Simulation summary

With r2SCAN, we obtain for an H atom (neighbours Ga at 1.55 Å (which has 3 O); nearest O at 2.65 and 2.82 Å) at an O vacancy holding one H (charge 0; as H on metal; the missing O was bonded to 3 Ga; nearest metals Ga at 1.7 Å, Ga at 1.9 Å, Ga at 2.1 Å, Zn at 2.6 Å and Zn at 3.4 Å) in amorphous GaZnO_x (Ga/Zn = 1/2) (remark: not checked against measurements; a learned potential made the glass; it may ionize in a larger cell; this form is never the stable one in HSE06) an A_iso(¹H) of 57.1 MHz, a principal ¹H hyperfine coupling constant of least magnitude of 54.1 MHz, a ¹H A-tensor principal value (middle by absolute value) of 55.3 MHz and a largest-magnitude principal value of the ¹H hyperfine tensor of 61.9 MHz.